Calculated properties

1. monoclinic HfO2 [#14], complex formed by substitutional zirconium on the hafnium site and a hydrogen interstitial, overall spin moment 1 μB when the defect charge is 0, 0 μB when it is -1, metastable arrangement when it is 0: DD-r²SCAN (remark: one charge is never the lowest (negative U)) ΔQ (0/-1) 3.20 amu^½ Å, ΔR_max between charge states 0 and -1 0.56 Å
2. 4H-SiC, oxygen interstitial, overall spin moment 1 μB when the defect charge is +1, 0 μB when it is 0, metastable arrangement when it is 0: DFT-HSE06 ΔQ (+1/0) 3.71 amu^½ Å, ΔR_max between charge states +1 and 0 0.46 Å
3. β-Si3N4 [P63/m], interstitial Si, net spin 0 μB at charge -2 and 1 μB at charge -3: HISS ΔQ (-2/-3) 5.84 amu^½ Å, ΔR_max between charge states -2 and -3 0.56 Å
4. wurtzite GaN [P63mc], interstitial Ru, net spin 1 μB at charge +1 and 0 μB at charge 0, in a metastable form at charge +1: HISS (remark: one charge is never the lowest (negative U); the spin is unsure) ΔQ (+1/0) 1.29 amu^½ Å, ΔR_max between charge states +1 and 0 0.10 Å
5. α-quartz SiO2 [#154], native oxygen interstitial, overall spin moment 1 μB when the defect charge is +1, 0 μB when it is 0, metastable arrangement when it is +1: DFT-HSE06 ΔQ (+1/0) 2.99 amu^½ Å, ΔR_max between charge states +1 and 0 0.36 Å
6. diamond cubic Si [Fd-3m], interstitial Sc, net spin 2 μB at charge +1 and 3 μB at charge 0: DFT-HSE06 (remark: the spin is unsure) ΔQ (+1/0) 0.76 amu^½ Å, ΔR_max between charge states +1 and 0 0.05 Å
7. InGaZnO4 [#10], complex formed by substitutional lithium on the zinc site and a missing oxygen atom, cation-ordered structure, O site coordinated by 3 In + 1 Zn, average distance 2.12 Å, total magnetic moment 0 μB for q = +1 and 1 μB for q = 0, metastable configuration for q = +1: DD-r²SCAN (remark: one charge is never the lowest (negative U)) ΔQ (+1/0) 4.18 amu^½ Å, ΔR_max between charge states +1 and 0 0.18 Å